Calculated properties

Task: estimate the r²SCAN+rVV10 result for the band of the Si-O stretch of OH bonded to Si (mixed with the motion of the slab's own bonds; bend of OH bonded to Si; 7 modes per cell) at the reacting site after the step O-H* + MoO2Cl2 → O-MoO2Cl* + HCl on 4H-SiC(0001), with one OH on each top Si atom (1.0 nm² cell) (remark: an idealized termination; the product may have lower forms).
Answer: mean harmonic wavenumber weighted by IR intensity 882 cm^-1 and ω_harm (D in place of H) 844 cm^-1

Task: estimate the HSE06 (partly with r²SCAN force constants) + T-matrix and Boltzmann transport result for sodium on the zinc site in ZnInGaO4 in R3m, No. 160 (ordered model, charge -1, no free-carrier scattering, 1e20 defects/cm³) (remark: the same calculation in r2SCAN missed its lab check on dopants that give free carriers; the defect's scattering is probably a little low; the change in the bonds probably reaches beyond the atoms calculated; the real, disordered material conducts heat much less well).
Answer: c-axis lattice thermal conductivity κL at 300 K 16.8 W/m·K

Task: estimate the r²SCAN on HSE06 geometries result for cobalt on the titanium site in anatase TiO2 in I4_1/amd, No. 141 (charge -1, spin 2, about Cs symmetry, nucleus: Ti with 6 O at 1.92 to 1.99 Å, 3.7 Å from the atom with the most spin) (remark: not checked against measurements).
Answer: e²qQ/h of ⁴⁷Ti -2.80 MHz

Task: estimate the hybrid DFT (HSE06) result for magnesium on the indium site adjacent to molybdenum on the indium site in bixbyite In2O3 (charge +1, spin 1/2, on the In site with 6 O at a mean 2.18 Å and the In site with 6 O at a mean 2.19 Å, about C1 symmetry, nucleus: Mo with 6 O at 1.81 to 2.20 Å, part of the defect and with the most spin) (remark: not checked against measurements).
Answer: CQ(⁹⁵Mo) -4.43 MHz and electric field gradient asymmetry parameter 0.36

Task: estimate the r²SCAN+rVV10//rev-vdW-DF2 result for adsorbed SiH3CH3 on the Si-terminated tetragonal-phase MoSi2(112) slab with a preadsorbed C6H6 coverage of 1.8 nm⁻² (1.65 nm² cell) (remark: the same calculation in rev-vdW-DF2 missed its lab check on clean surfaces; the clean surface's cell may differ in width).
Answer: E_ads − E_ads(clean surface), positive if weaker -0.09 eV

Task: estimate the optB86b-vdW on r²SCAN geometries result for a substitutional antimony dopant in Ti in P6_3/mmc, No. 194 (remark: not checked against measurements).
Answer: E_sol(Sb) vs. bulk Sb -1.19 eV

Q: What does one-shot HSE06 on r²SCAN+rVV10 orbitals and geometries give for an M-phase (P21/c) HfO2 (001) film with 6 layers of metal ions and vacuum on both sides (2×1 cell, bare, doped with 1 Mg for Hf and 1 O vacancy per 53 Å² cell, dopants in the second cation layer) (remark: the same calculation in r2SCAN+rVV10 missed its lab check)?
A: The E_seg (vs. film center, < 0 favorable) is -1.012 eV per Mg.

Q: What does r²SCAN on PBEsol geometries give for indium atoms randomly occupying tungsten lattice sites in W in Im-3m, No. 229 (3.0 per 100 lattice sites)?
A: The g(EF), electronic density of states per atom at the Fermi level is 0.39 states/(eV atom).

Task: estimate the DFT (r2SCAN) result for Ba on Hf's site next to interstitial Li in monoclinic HfO2 in P21/c (charge -1, atom: Ba with 8 O at 2.37 to 3.28 Å, part of the defect).
Answer: ground-state partial charge on barium from Bader analysis 1.57 e

Q: What does LAK on r²SCAN geometries give for an O atom (bonded to 3 In and 1 Zn; 2.93 Å from the defect) at an O vacancy holding two H (charge +2; as one H on metal and a hydroxyl; the missing O was bonded to 2 In and 2 Zn; nearest metals Zn at 1.9 Å, In at 2.1 Å, Zn at 2.6 Å, In at 3.0 Å and In at 3.6 Å) in amorphous ternary oxide containing indium and zinc in a mole ratio of 1 to 1 (remark: such values missed their lab check; a learned potential made the glass)?
A: The ¹⁷O quadrupolar coupling constant C_Q is -2.14 MHz.

Task: estimate the r²SCAN+rVV10 with HSE06 band edges result for interstitial Cu in GaAlSb2 in P-4m2 (an ordered alloy, in the growth that favours it most, with chemical potentials relative to the elements of -0.11 eV for Cu) (remark: a lower state may be missing; not checked against measurements).
Answer: formation energy (charge +1, Fermi level at VBM) 0.88 eV, formation energy (charge -1, Fermi level at VBM) 3.17 eV and defect formation energy E^f for a mid-gap Fermi level 1.42 eV

Q: What does DFT-PBEsol give for antipolar orthorhombic (Pbca) ZrO2 with S on 6.25% of the anion sites (stress-free, Zr32O60S4 cell) (remark: not checked against measurements)?
A: The energy referenced to the polar Pca21 structure is -26.7 meV per formula unit.

Task: estimate the G0W0@ωB97X-D3(BJ)//ωB97X-D3(BJ) result for gaseous SnH(NH2) (name: amidohydridotin).
Answer: binding energy of occupied level 1, counted from the highest, with levels of like energy grouped 8.8 eV

Q: What does r²SCAN + transition-state theory with a kT/h prefactor give for an As dangling bond (backed by one As, one Ga and one In) near the interface of Al2O3 on As-terminated In0.5Ga0.5As(001) (1.4 Å into the In0.5Ga0.5As from interface 2, the lower As-terminated (001) face of In0.5Ga0.5As against Al2O3, total charge 0, reaction: among the atoms of As-H + HF, a step that breaks As-H, As-H and Al-F and forms As-F and H-H) (remark: one path at one site in one model; a more direct path may be much lower; more than one step, with one saddle converged; not checked against measurements)?
A: The log10(kf/s⁻¹) with zero-point energy correction at 125 °C is -14.1 and the log10(kf/s⁻¹) with zero-point energy correction at 400 °C is -2.8.

Q: What does DFT (r2SCAN) give for W substituting for Ti at the coincidence interface of C54 TiSi2(001) with Si-terminated 3C-SiC(111) (substituting for Ti 1.0 Å from the interface plane, one solute atom per 0.59 nm², matched at 3:7 surface cells, rotated by 10.7°, SiC strained by 1.6% and 1%, with a the shortest axis and c the longest) (remark: not checked against measurements; an idealized interface, with no sites tried inside the SiC)?
A: The segregation energy relative to a substitutional site in bulk TiSi2 (negative = favorable segregation) is 0.74 eV.

Q: What does PBE0-D3(BJ)//ωB97X-D3(BJ) give for the reaction BBr3(g) + Si2Cl6(g) → BBr2SiCl3(g) + SiBrCl3(g) (remark: not checked against measurements)?
A: The ΔH‡(298 K) relative to separated reactants on the singlet surface is 217.7 kJ/mol.

Task: estimate the r²SCAN with semicore states result for an O atom (bonded to 3 In and 1 Zn at 1.89 to 2.36 Å) in amorphous ternary oxide containing indium and zinc in a mole ratio of 1 to 2 (defect-free, quenched sample 5) (remark: such values missed their lab check; a learned potential made the glass).
Answer: ¹⁷O quadrupolar coupling constant C_Q 1.28 MHz

Q: What does r²SCAN molecular dynamics give for the recoil ejection of TiO from the surface of TiN(100) with each replaced N exchanged for 2 O, 5.6 per nm², starting from the bare surface (kick along the outward normal to the group TiO as a whole with ligands that it shared with its neighbours, which has 1 Ti-N, 3 Ti-O and 1 O-Ti bonds to the surface and whose Ti is outermost, 0.71 nm² cell at 0 K, one trajectory after a recoil of 13.4 eV)?
A: The peak restoring force on the TiO group is 5.60 eV/Å, the distance risen by the TiO when the restoring force peaks is 0.610 Å, the emission angle θ with respect to the surface normal as the TiO comes clear is 31 degrees, the E_trans,∥(TiO) on clearing the surface is 0.12 eV, the internal (rotational + vibrational) kinetic energy of the ejected TiO as it comes clear is 1.01 eV and the slab kinetic energy as TiO clears the surface is 1.25 eV.

Q: What does DD-PBE0 on HSE06 geometries give for boron on the aluminum site adjacent to interstitial nitrogen in wurtzite AlN in P6_3mc, No. 186 (charge +1, spin 1, about Cs symmetry, nucleus: Al with 4 N at 1.84 to 2.02 Å, 2.02 Å from the atom with the most spin) (remark: the ground state is unsure; the isotropic part lacks core polarization)?
A: The a_iso(²⁷Al) is 2.86 MHz and the b(²⁷Al) = (A∥ − A_iso)/2 is 2.23 MHz.

Task: estimate the DFT (r2SCAN) result for B substituting for Si at the coincidence interface of tetragonal MoSi2(110) with β-Si3N4(0001) (one solute atom per 0.53 nm², matched at 3:1 surface cells, rotated by 29.9°, Si3N4 strained by 3.1% and 2.8%) (remark: not checked against measurements; an idealized interface, with no sites tried inside the Si3N4; the fracture surfaces are metastable; holds only for this coverage, as the guest rebuilds the face; includes a transfer of charge that parted faces wouldn't have).
Answer: bulk-to-surface segregation energy (substitutional in MoSi2 to the Si3N4 fracture face, negative when the surface is preferred) -1.77 eV

Task: estimate the r²SCAN+rVV10 result for Si(111), each top Si atom capped by one F, after adsorption of 5.2 F nm⁻² (1.15 nm² cell) (remark: a rebuilt layer, which a real surface needn't reach; from a provisional projection).
Answer: mean ICOHP of the intact Si–Si back bonds before modification, for surface Si bonded to 1 F of the added atoms -5.67 eV and avg. ICOHP (Si–Si back bonds, intact), after modification, surface Si bound to 1 added F -5.67 eV

Q: What does HSE06//r²SCAN+rVV10 give for initially bare amorphous Al2O3, after replacing 5.4 O per nm² by S (1.11 nm² cell) (remark: a rebuilt layer, which a real surface needn't reach; one patch of a glass that a learned potential made)?
A: The valence-band maximum (VBM) of the upper half-slab on the absolute vacuum scale is -7.41 eV and the E_CBM − E_vac for the slab's top half is -3.73 eV.

Q: What does RPBE on r²SCAN geometries give for rhodium on the niobium site in Nb2N in P-31m, No. 162 (remark: not checked against measurements)?
A: The dissolution energy of Rh with elemental bulk Rh and Nb as reference states is 2.01 eV.

Task: estimate the LAK on r²SCAN geometries result for InGaZnO4 (R3m) with Zr on 4% of the In sites (4.9×10²⁰ cm⁻³) (crystal with Ga and Zn in separate layers, periodic array of neutral dopants, at the undoped r2SCAN lattice, no spin-orbit coupling) (remark: the same calculation in HSE06 missed its lab check).
Answer: Drude effective mass in the c direction of the dopant-free host with the same number of electrons in rigid bands 0.361 m_0 and free-carrier optical mass for light polarized perpendicular to c (rigid-band host, equal electron concentration) 0.358 m_0